{"compound": "zinc-blende GaAs", "space_group": "F-43m", "system": "interstitial Cl", "method": "DD-RSH-CAM", "nearest-neighbour Cl–Ga distance, charge state +1 [Å]": 2.24, "nearest-neighbour Cl–Ga distance, charge state -1 [Å]": 2.44}